Computed values

According to r2SCAN on r2SCAN+rVV10 geometries, one NO molecule in amorphous SiBCN with 8% H (modelled as Si28B24N54C8H10) (at one cell's bottleneck, in a ring of 8 Si, 3 B and 11 N atoms, centred 1.95 Å from the nearest atom of the undisturbed glass, closest contact O to H 2.00 Å) (remark: not checked against measurements; the glass is a bond-switching model; the search can miss sites where the gas takes an electron or reacts; for the intact gas, which may also react with the glass; counted from a lower form of the glass) has a barrier to diffusion (highest point of the easiest path through the glass, relative to the lowest site) of 1.17 eV.
According to r2SCAN on r2SCAN+rVV10 geometries, one NH3 molecule in amorphous phase of As2Se3 (remark: not checked against measurements; a learned potential made the glass; in some cells one of the path's saddles is unconfirmed, so the barrier may be too low, or a lower path may be missing, or counted from a lower form of the glass) has a barrier to diffusion (highest point of the easiest path through the glass, relative to the lowest site, median over 5 cells) of 1.12 eV.
According to rev-vdW-DF2 on r2SCAN+rVV10 geometries, one N2 molecule in amorphous WO3 (remark: not checked against measurements; a learned potential made the glass; its cells are open ones, with large voids; in some cells the gas only turns or shifts at the saddle, or a lower path may be missing, or the top is approximate, as no saddle converged, or what the saddle joins is unconfirmed, or counted from a lower form of the glass, or the barrier is only a lower bound for its path) has a barrier to diffusion (highest point of the easiest path through the glass, relative to the lowest site, median over 3 cells) of 0.12 eV.
According to PBE0-D3(BJ) on r2SCAN+rVV10 geometries, one N2 molecule in amorphous phase of La2Si2O7 (remark: not checked against measurements; a learned potential made the glass; in some cells a lower path may be missing, or what the saddle joins is unconfirmed, or the top is approximate, as no saddle converged, or a lower site may be missing, or the barrier is only a lower bound for its path, or one of the path's saddles is unconfirmed, so the barrier may be too low) has a barrier to diffusion (highest point of the easiest path through the glass, relative to the lowest site, median over 5 cells) of 1.95 eV.
At the PBE0-D3(BJ) on r2SCAN+rVV10 geometries level, one Kr atom in amorphous phase of LaAlO3 (at one cell's bottleneck, in a ring of 1 Al, 4 La and 5 O atoms, centred 1.32 Å from the nearest atom of the undisturbed glass, closest contact Kr to O 2.73 Å) (remark: not checked against measurements; a learned potential made the glass; bonds of the glass change; a lower path may be missing; counted from a lower form of the glass) shows a barrier to diffusion (highest point of the easiest path through the glass, relative to the lowest site) of 4.01 eV.
At the rev-vdW-DF2 on r2SCAN+rVV10 geometries level, one Xe atom in hydrogenated a-SiCN containing 21 atom % H (Si46N32C26H28 supercell) (at one cell's bottleneck, in a ring of 10 Si, 6 C and 4 N atoms, centred 1.83 Å from the nearest atom of the undisturbed glass, closest contact Xe to H 2.49 Å) (remark: not checked against measurements; the glass is a bond-switching model; counted from a lower form of the glass) shows a barrier to diffusion (highest point of the easiest path through the glass, relative to the lowest site) of 1.77 eV.
At the PBE0-D3(BJ) on r2SCAN+rVV10 geometries level, one Ne atom in amorphous phase of GeS2 (at one cell's bottleneck, in a ring of 9 Ge and 8 S atoms, centred 2.4 Å from the nearest atom of the undisturbed glass, closest contact Ne to S 2.84 Å) (remark: not checked against measurements; a learned potential made the glass; a lower site may be missing; the top is approximate, as no saddle converged) shows a barrier to diffusion (highest point of the easiest path through the glass, relative to the lowest site) of 0.40 eV.